{"compound": "antiparallel bilayer of GaSe-type AlS on GaS sliding from AbbA BaaB to AbbA CbbC stacking", "system": "anion positions in capital letters, lowest plane first, strained to remove the lattice mismatch", "method": "HSE06-D3(BJ) on r2SCAN+rVV10 geometries", "remark": "not checked against measurements", "change in the vacuum-to-vacuum electric potential difference, top minus bottom [mV]": 19.3, "half the magnitude of the change in 2D out-of-plane polarization on switching [pC/m]": 0.086}
{"compound": "bilayer of GaSe-type Ga2SeTe (Te-Ga-Ga-Se from the bottom) on ZrSe2 sliding from AbC AccA to AbC BaaB stacking", "system": "anion positions in capital letters, lowest plane first, strained to remove the lattice mismatch", "method": "rev-vdW-DF2", "remark": "not checked against measurements; rough, as the gap is nearly or fully closed", "change in the vacuum-to-vacuum electric potential difference, top minus bottom [mV]": -21.0, "half the magnitude of the change in 2D out-of-plane polarization on switching [pC/m]": 0.093}